Computed values

Within DFT-r2SCAN, interstitial F in loosely packed, low-density amorphous InGaZnO4 (5.53 g/cm³) (fluoride site in the -1 state, F–cation distances 1.94 Å (Ga) and 2.17 Å (In), EF at the CB edge, ref. ½F2) (remark: a learned potential made the glass; not checked against measurements; one site in one model) is found to have an E^f (q = -1) of -3.58 eV.
AlCpI adsorbed on Al/Co-terminated CoAl(110) was studied in r2SCAN+rVV10//rev-vdW-DF2 (remark: the same calculation in rev-vdW-DF2 missed its lab check; the slab's lower magnetic state isn't used), where its E_f (vs. Al(s), CH4(g), HI(g), H2(g)) equals 2.11 eV.
Within r2SCAN+rVV10//rev-vdW-DF2, Ti(CH3)Br3 adsorbed on Al-terminated Al3Ti(110) (remark: the same calculation in rev-vdW-DF2 missed its lab check) is found to have an E_f (vs. Ti(s), HBr(g), CH4(g), H2(g)) of -5.55 eV.
interstitial hydrogen near the interface between amorphous Al2O3 and the underlying amorphous InGa3Zn2O8 (host a-Al2O3, depth from interface 1: 1.9 Å, bonded neighbors: 1 O at q = +1, 1 Ga at q = -1, Fermi level: VBM of a-InGa3Zn2O8, reservoir: H2 molecules) was studied in DFT-r2SCAN (remark: one site in one model; not checked against measurements), where its defect formation energy E_f for q = +1 equals -2.00 eV.
CCHCHCHC adsorbed on Ru(10-11) was studied in optB88-vdW//rev-vdW-DF2 (remark: the same calculation in rev-vdW-DF2 missed its lab check), where its formation energy (reference species: CH4(g), H2(g)) equals 3.76 eV.
Within PBEsol on r2SCAN geometries, the neutral Al vacancy (VAl) in cubic AlRu in #221 (remark: not checked against measurements; the vacancy wasn't relaxed in its final electronic state; the vacancy reconstructs) is found to have a formation energy referenced to bulk Al of 3.79 eV.
Within rev-vdW-DF2, SiCl(CH3)2* on Ir(111) (remark: this method missed its lab check) is found to have an energy of formation from CH4(g), SiH4(g), HCl(g) and H2(g) of -2.27 eV.
Within DD-PBE0, F interstitial in amorphous Ga-Zn-O (Ga:Zn = 1:2) (site of a threefold-coordinated fluoride anion at charge -1, F–Zn distances of 2.04, 2.07 and 2.23 Å, Fermi energy at the conduction band edge, with respect to ½F2) (remark: a learned potential made the glass; not checked against measurements; one site in one model) is found to have an E^f (q = -1) of -4.16 eV.
Within r2SCAN+rVV10//rev-vdW-DF2, cyclo[SiSiSi] adsorbed on Rh(211) (remark: the same calculation in rev-vdW-DF2 missed its lab check; an adsorbate's atoms are at most weakly bonded to each other; some starts fell apart, so it may be short-lived; the slab's lower magnetic state isn't used) is found to have a formation energy (reference species: SiH4(g), H2(g)) of -3.32 eV.
Within optB88-vdW//rev-vdW-DF2, adsorbed CH3CCHCCH2 on the aluminum-terminated (001) surface of θ-phase CuAl2 precovered by 10.9 oxygen atoms per square nanometer (lateral cell area: 1.46 nm²) (remark: the same calculation in rev-vdW-DF2 missed its lab check on clean surfaces; the surface itself rearranges; the layer rearranges into a higher form than its reference, and a lower one may exist; the layer has a lower arrangement that the search missed; may include a further rebuilding of the surface) is found to have a formation energy (reference species: CH4(g), H2(g)) of 4.36 eV and an adsorption energy penalty vs. the clean surface (positive = weaker binding) of 0.08 eV.
substitutional Cl on the O site in amorphous In-Ga-O (In:Ga = 3:1) (O site with bond lengths of 1.84, 1.98 Å (O–Ga) and 2.24, 2.43 Å (O–In) before defect formation, εF at the CBM, μ = ½E(Cl2) and ½E(O2)) was studied in HSE06 (relaxed in HSE06) (remark: a learned potential made the glass; not checked against measurements; one site in one model; includes a lasting rearrangement of the glass), where its E^f (q = +1) equals 1.88 eV and its E^f (q = -1) equals 2.83 eV.
Al(N(CH3)3) adsorbed on Pt(111) was studied in optB88-vdW//rev-vdW-DF2 (remark: the same calculation in rev-vdW-DF2 missed its lab check), where its E_f (vs. Al(s), CH4(g), NH3(g), H2(g)) equals -1.18 eV.
Within r2SCAN+rVV10//rev-vdW-DF2, HfNCl on Hf/N-terminated HfN(100) (remark: the same calculation in rev-vdW-DF2 missed its lab check) is found to have an E_f (vs. Hf(s), HCl(g), NH3(g), H2(g)) of -2.86 eV.
F_i in a-Ga2O3 (site of a twofold-coordinated fluoride anion at charge -1, F–Ga distances of 2.03 and 2.08 Å, Fermi energy at the conduction band edge, with respect to ½F2) was studied in HISS (remark: a learned potential made the glass; not checked against measurements; one site in one model), where its E^f (q = -1) equals -4.07 eV.
Within RPBE//rev-vdW-DF2, Ta(CH3CH(CH2)CH3)I4 adsorbed on Al3Ta(110) terminated by a layer of Al atoms (remark: the same calculation in rev-vdW-DF2 missed its lab check; some starts fell apart, so it may be short-lived) is found to have an E_f (vs. Ta(s), CH4(g), HI(g), H2(g)) of 0.45 eV.
Within rev-vdW-DF2, Al(C2H5)(MeCp) adsorbed on Al/Sc-terminated Al3Sc(111) (remark: this method missed its lab check) is found to have an E_f [reference phases: Al(s), CH4(g), H2(g)] of 6.46 eV.
Within DFT-HSE06, interstitial H near the interfaces of Hf0.5Zr0.5O2 on an interfacial SiO2 layer on Si(001) (4.8 Å into the amorphous Hf0.5Zr0.5O2 from interface 2, the first interface of SiO2 with Hf0.5Zr0.5O2, bonded to 1 O at charge +1, bonded to 1 Hf + 2 Zr at charge -1, Fermi level at the VBM of Si, against H2 molecules) (remark: one site in one model; the H stays a proton, with its electrons on the stack's own atoms; not checked against measurements) is found to have a defect formation energy E_f for q = 0 of 1.49 eV.
O interstitial in amorphous In-Zn-O (In:Zn = 1:1) (at a site where it rests at charge 0 as a peroxide ion, with O bonded to Zn at 2.04 Å, In at 2.19 Å, In at 2.21 Å, and O bonded to Zn at 2.16 Å, In at 2.23 Å, Fermi level at the conduction band minimum, against ½O2) was studied in HISS (remark: a learned potential made the glass; not checked against measurements, and a related check on crystals missed; one site in one model), where its E^f (q = 0) equals 0.78 eV and its E^f (q = -2) equals -1.18 eV.
Within HISS, interstitial oxygen in amorphous indium gallium zinc oxide (In:Ga:Zn = 3:1:1) (at a site where it rests at charge 0 as a peroxide ion, with O bonded to Zn at 2.01 Å, Zn at 2.01 Å, Zn at 2.09 Å, and O bonded to Zn at 1.95 Å, In at 2.42 Å, Zn at 2.46 Å, Fermi level at the conduction band minimum, against ½O2) (remark: a learned potential made the glass; not checked against measurements, and a related check on crystals missed; one site in one model) is found to have an E^f (q = 0) of 0.85 eV and an E^f (q = -2) of -1.32 eV.
AlBr2* on Mo(111) was studied in rev-vdW-DF2 (remark: this method missed its lab check; some starts fell apart, so it may be short-lived), where its E_f [reference phases: Al(s), HBr(g), H2(g)] equals -5.19 eV.
Within optB88-vdW//rev-vdW-DF2, P2 on Si-terminated tetragonal MoSi2(112) (remark: the same calculation in rev-vdW-DF2 missed its lab check; the surface itself rearranges) is found to have a formation energy (reference species: PH3(g), H2(g)) of -1.93 eV.
Within RPBE//rev-vdW-DF2, MeCp adsorbed on Sc/Si-terminated ScSi(010) (axes c < a < b) (remark: the same calculation in rev-vdW-DF2 missed its lab check) is found to have a formation energy (reference species: CH4(g), H2(g)) of 6.03 eV.
Within RPBE//rev-vdW-DF2, SiClCH3 adsorbed on W(110) (remark: the same calculation in rev-vdW-DF2 missed its lab check; some starts fell apart, so it may be short-lived) is found to have an energy of formation from CH4(g), SiH4(g), HCl(g) and H2(g) of -1.05 eV.
the C interstitial near the SiO2/4H-SiC(1-100) interface (0.1 Å into the amorphous SiO2 from interface 1, bonded to 1 C + 1 O + 1 Si at charge +2, bonded to 1 C + 3 Si at charge -2, Fermi level at the VBM of 4H-SiC, against graphite) was studied in HISS (remark: one site in one model; not checked against measurements), where its defect formation energy E_f for q = +2 equals 1.18 eV, its defect formation energy E_f for q = +1 equals 2.38 eV, its defect formation energy E_f for q = -1 equals 6.79 eV and its defect formation energy E_f for q = -2 equals 10.71 eV.
an interstitial O2 molecule in amorphous In-Ga-Zn oxide (In:Ga:Zn = 2:1:2) (at a site beside a void where it rests at charge 0 as a triplet O2 molecule, with O bonded to no metal, and O bonded to no metal, Fermi level at the conduction band minimum, against O2 gas) was studied in DFT-r2SCAN (remark: a learned potential made the glass; not checked against measurements, and a related check on crystals missed; without dispersion; one site in one model; in a larger cell the conduction band may take its electrons), where its E^f (q = -2) equals 0.12 eV.
Within rev-vdW-DF2, surface-bound COOH on (001)-oriented, Mo/N-terminated beta-phase Mo2N (remark: this method missed its lab check) is found to have an E_f [H2O(g)/CH4(g)/H2(g) reference] of 0.37 eV.
CH3CH2CH adsorbed on Si-terminated Mo3Si(110) was studied in optB88-vdW//rev-vdW-DF2 (remark: the same calculation in rev-vdW-DF2 missed its lab check), where its formation energy (reference species: CH4(g), H2(g)) equals 1.98 eV.
Within optB88-vdW//rev-vdW-DF2, SiClI2 adsorbed at the (011) face of IrSi with Si termination (axis convention b < a < c) (remark: the same calculation in rev-vdW-DF2 missed its lab check; some starts fell apart, so it may be short-lived) is found to have an energy of formation from HCl(g), SiH4(g), HI(g) and H2(g) of -4.14 eV.
Within rev-vdW-DF2, CHCHCHCHCC on Si-terminated tetragonal WSi2(112) (remark: this method missed its lab check; the surface itself rearranges) is found to have a formation energy (reference species: CH4(g), H2(g)) of 7.03 eV.
Within DFT-r2SCAN, an interstitial N2 molecule in amorphous In-Ga-Zn oxide (In:Ga:Zn = 5:1:6) (at a site beside a void where it rests at charge 0 as an N2 molecule, with N bonded to no metal, and N bonded to In at 2.57 Å, Fermi level at the conduction band minimum, against N2 gas) (remark: a learned potential made the glass; not checked against measurements; without dispersion; one site in one model) is found to have an E^f (q = 0) of 1.08 eV.
AlH(CH3)2Br adsorbed on the Al-terminated (110) surface of γ-TiAl was studied in r2SCAN+rVV10//rev-vdW-DF2 (remark: the same calculation in rev-vdW-DF2 missed its lab check; a bond is so stretched that an adsorbate may be little more than its pieces; some starts fell apart, so it may be short-lived; the slab's lower magnetic state isn't used), where its E_f (vs. Al(s), HBr(g), CH4(g), H2(g)) equals -1.48 eV.
Within DFT-HSE06, H interstitial in amorphous In-Zn-O (In:Zn = 1:5) (mean over 17 sites with 3 Zn around the hydroxyl's O, Fermi level at the conduction band minimum, against ½H2) (remark: a learned potential made the glass; not checked against measurements) is found to have an E^f (q = +1) of -0.84 eV.